First-principles data

Formula & Space group & System & Theory & Result \\
\hline
Zr$_{2}$Cd & I4/mmm & - & DFT (PBE) & density of electronic states g(E) within roughly 0.2 eV on either side of the Fermi level 0.930 states/eV per atom \\
CoCu$_{2}$Al$_{2}$ & R3m & biaxially strained by +1% in the (0001) plane & DFT (PBE) & density of electronic states g(E) within roughly 0.2 eV on either side of the Fermi level 0.659 states/eV per atom; spin polarization near the Fermi level -36.62 %; largest atomic spin magnetic moment 1.021 μ_B; strain energy 1.653 meV per atom; average in-plane normal stress (+ tensile, − compressive) 2.119 GPa \\
CeLiBi & F$\bar{4}$3m & - & DFT (PBEsol) & density of electronic states g(E) within roughly 0.2 eV on either side of the Fermi level 2.679 states/eV per atom; average band velocity magnitude at E$_{F}$ 1.005 10⁵ m/s; spin polarization near the Fermi level 79.41 %; largest atomic spin magnetic moment 1.055 μ_B \\
KPdIn & F$\bar{4}$3m & external pressure of 4.5 GPa & MS2 & density of electronic states g(E) within roughly 0.2 eV on either side of the Fermi level 0.502 states/eV per atom \\